First-principles data

According to DD-PBE0 on HSE06 geometries, C on O's site next to Si on Al's site in alpha-Al2O3 (space group R-3c) (charge +1, spin 1, about C1 symmetry, nucleus: Al with 5 O at 1.81 to 1.99 Å and 1 C at 2.18 Å, 2.18 Å from the atom with the most spin) (remark: the isotropic part lacks core polarization) has a ²⁷Al isotropic hyperfine coupling constant of 27.1 MHz and a b(²⁷Al) = (A∥ − A_iso)/2 of 6.38 MHz.
According to PBEsol on HSE06 geometries, a pair made of a silicon substitutional on aluminum and a zirconium substitutional on aluminum in wurtzite aluminum nitride (charge +1, spin 1/2, about C1 symmetry, nucleus: Al with 4 N at 1.87 to 1.92 Å, 2.99 Å from the atom with the most spin) (remark: the isotropic part lacks core polarization) has a ²⁷Al isotropic hyperfine coupling constant of 30.8 MHz and a b(²⁷Al) = (A∥ − A_iso)/2 of -0.34 MHz.